We ran HSE06 on r²SCAN+rVV10 geometries on bilayer α-In₂Se₃ with AcBbA BcCaB stacking (tetrahedral sides facing each other) (at +4% biaxial strain, sites lettered from the bottom, anions in capitals) (remark: not checked against measurements) and found that its mean electrostatic potential at the upper layer's atoms minus the lower's is 31.6 mV.
When a vdW bilayer of InSe with zero twist angle and AbbA BccB stacking (at -1% biaxial strain, sites lettered from the bottom, anions in capitals) is calculated with HSE06 on r²SCAN+rVV10 geometries (remark: not checked against measurements), the mean electrostatic potential at the upper layer's atoms minus the lower's is -3.3 mV.